| formula | theory | remark | n-type SBH [eV] | p-type SBH [eV] |
|---|---|---|---|---|
| MgB₂ on BeTe(001) | r2SCAN with HSE06 band edges | this method failed its lab check | 1.19 | 1.22 |
| hexagonal C(0001)/cubic Ar(111) contact | r2SCAN+rVV10 with HSE06 band edges | this method failed a lab check: a barrier's change between two metals on one substrate | 3.74 | 6.67 |